{"formula": "monoclinic HfO₂", "case": "Lu dopant on a Hf site paired with a La dopant on a Hf site, charge -1, spin 1/2, about C1 symmetry, nucleus: Lu with 7 O at 2.13 to 2.47 Å, part of the defect, 2.14 Å from the atom with the most spin", "xc": "PBEsol on HSE06 geometries", "remark": "this charge is never the stable one", "net spin on the atom (in its Voronoi cell) [electrons]": 0.009}
{"formula": "4H-SiC", "sg": "P63mc", "case": "Pt on Si's site, 4H polytype, charge -2, spin 1, on the hexagonal site of Si, about C3v symmetry, nucleus: C with 3 Si at 1.82 to 1.83 Å and 1 Pt at 2.09 Å, 2.09 Å from the atom with the most spin, mean of 3 alike", "xc": "r²SCAN on HSE06 geometries", "remark": "the ground state is unsure", "net spin on the atom (in its Voronoi cell) [electrons]": 0.213}